First-principles data

bare Co(0001) surface, ordered monolayer of the alkyne C12H5F17 (R-C≡CH → RCC* + ½ H2, R = 1H,1H,2H,2H-perfluorodecyl), coverage 3.81 molecules nm⁻², 2 per surface cell
functional: optB88-vdW on rev-vdW-DF2 geometries
remark: not checked against measurements; uncertain by about 0.2 μB
adsorption-induced change in the spin magnetic moment of the ferromagnetic slab: -1.8 μB per molecule

bare Ni(111), ordered monolayer of the carboxylic acid C7H5F9O2 (R-COOH → RCOO* + ½ H2, R = 1H,1H,2H,2H-perfluorohexyl), 3.21 molecules per nm², 1 per cell
functional: r2SCAN+rVV10 on rev-vdW-DF2 geometries
remark: not checked against measurements; uncertain by about 0.2 μB
adsorption-induced change in the spin magnetic moment of the ferromagnetic slab: 0.2 μB per molecule